Calculated properties

Crystal; Case; Functional; Remark; EB(Al 2p3/2) (adsorbate-free surface E_vac = 0, calibrated to one experimental line) [eV]
bare α-Al2O3(0001); "surface Al atom (bonded to 3 O, and to N of the adsorbate; 0.3 Å above the adsorbate-free surface's top heavy atom) beside the adsorbed product of the step SiMe2(NMe2)2 → SiMe2(NMe2)* + NMe2*, coverage 0.73 per nm²"; HSE06 ΔSCF on r²SCAN+rVV10 geometries; "its lab check passed, but had no case like this; its calibration, in a metal, may not carry over; the product may have lower forms"; 78.13